Calculated properties

Within DFT (r2SCAN), LuNi7O12 (Im-3) is found to have a cell volume per atom of 9.1 Å³ per atom. Within hybrid DFT (HSE06), MoNa4O5 (P21/c) is found to have a calculated band-gap energy of 4.27 eV. Within DFT (r2SCAN), Sc5Si2S3 (C2/m) is found to have a bulk modulus K of 92 GPa. Al7O3(PO4)5 (C2) was studied in r²SCAN, of the electrons alone, at long wavelengths, where its birefringence equals 0.006 and its refractive index (RI) equals 1.533. Ge4In3Ir3 (Im-3m) (spin-orbit: if heavy) was studied in the bands' velocities (r²SCAN, with PBEsol's spin-orbit correction), where its unscreened plasma frequency ωp from the r²SCAN functional equals 2.94 eV. PdAu3Be4 (Im-3m) was studied in linear response in r²SCAN, where its dimensionless e-ph coupling constant equals 0.67. Al2IrO6 (P42/mnm) was studied in DFT (r2SCAN), where its magnetic moment per atom equals 0.00 μ_B/atom. CuHgITe (Pmma) was studied in HSE06+D3, where its E_f equals -0.21 eV per atom. ordered Ra2BaHf2.5Ti0.5O9 (Amm2) was studied in DFT (r2SCAN), where its high-frequency dielectric constant equals 4.46, its minimum optical vibrational frequency equals 40 cm-1 and its wavenumber of the highest vibrational mode at the Brillouin zone center with TO–LO splitting equals 731 cm-1. The (105) surface of Ta2W3GeSi9 (I4mm) was studied in r²SCAN+rVV10, where its surface energy γ equals 2.47 J/m2. Within DFT (r2SCAN), the La2LiMg3 (10-17) surface (R-3m) is found to have a surface energy γ of 0.86 J/m2. Within DFT (r2SCAN), BaCs2Ir (Cmcm) is found to have a Fermi velocity (RMS average) of 3.40 10⁵ m/s, an a-axis plasma frequency of 2.19 eV, a plasma frequency along the b axis of 1.29 eV and an ωp,c of 1.68 eV. GaMg3N (Pm-3m) was studied in phonons alone in PBEsol, at 300 K, where its electron MFP at 300 K equals 11.7 nm. Within DFT (r2SCAN), the C49 Si2Ti (111) surface is found to have a workfunction of 4.32 eV. As measured, Si2Ti (Fddd) has a work function of 3.95 eV. Within DFT (r2SCAN), C3U2V2 (C2/m) is found to have a crystal density of 11.45 g/cm^3, a formation energy ΔEcp relative to the most competing phases of 39 meV atom⁻¹, an E_coh per atom of 6.60 eV per atom and a DOS at EF of 0.84 per eV per atom. The (010) surface of BaGa2SiS6 (P1) was studied in DFT (r2SCAN), where its surface energy γ equals 0.41 J/m2.